Calculations on gaseous AsMe2(tBu)⁺ (doublet, cation of: (tert-butyl)dimethylarsine) with ωB97X-D3(BJ) yield a Hirshfeld charge on the As atom of 0.50 e, a Hirshfeld charge on each methyl ligand of 0.12 e, a Hirshfeld charge on the tert-butyl ligand of 0.25 e, a Hirshfeld spin population on the As atom of 0.71, a Hirshfeld spin population on each methyl ligand of 0.08 and a Hirshfeld spin population on the tert-butyl ligand of 0.13.